Calculations on a sheet of SnGeBi4Te8 in Cm (2 layers) with LDA yield a calculated energy band gap of 0.00 eV.
Calculations on Te substituting for Ga in zinc-blende GaN in F-43m (1 in 16) with HSE06 yield a calculated maximum gap around the Fermi energy of 1.669 eV and a calculated ε(lowest unoccupied) − ε(highest occupied) of 0.000 eV. In experiments on undoped GaN (zincblende, F-43m), the band gap is 3.3 eV (low temperature).